Crystal, Symmetry, Case, Theory, Remark, E_f [eV atom⁻¹]
ordered Cs₀.₅Rb₀.₅SnBi, Cm, -, revTPSS, doubtful: it includes the strain energy of another functional's geometry, -0.3
CuSi₂Zr, P4/nmm, -, LDA, doubtful: it includes the strain energy of another functional's geometry, -0.6
ordered InSbSe₁.₅Te₁.₅, C2/m, -, PET-OMat-S (machine-learned potential), doubtful: it includes the strain energy of another functional's geometry, -0.3
LiScIrSb, F-43m, -, PBEsol, -, -0.8
As₂Cs₄Mg, R3̄m, -, PBEsol, -, -0.4
V2MoRu3, P4/mmm, -, LDA, doubtful: it includes the strain energy of another functional's geometry, -0.1
NiPdSb₄, P2₁/c, -, rVV10, -, -0.2
Sr2Pb2SiGe, Pmn21, -, HSE06, doubtful: it includes the strain energy of another functional's geometry, -0.3
AlMg₂Pt, P6₃/mmc, -, r2SCAN, -, -0.8
CrPt₂Ru₃, Pm, -, r2SCAN, -, 0.0
CoPtCu12, R-3, -, MACE-MPA-0 (machine-learned potential), not the ground state, 0.0
AsBiLa₄SbTe, P1̄, -, PET-OMat-S (machine-learned potential), -, -1.4
Nb₄Ru₅Zn, P4/mmm, -, LDA, doubtful: it includes the strain energy of another functional's geometry, -0.2
Hf6HgBi2, P-62m, -, LDA, doubtful: it includes the strain energy of another functional's geometry, -0.2
HgMgTlY, F4̄3m, -, PBEsol, -, -0.4
ordered Hf₀.₆Ti₀.₄S₂, C2/m, "2D sheet, 1-layer-thick film", PET-MAD-S 1.6+D3(BJ) (machine-learned potential), -, -1.7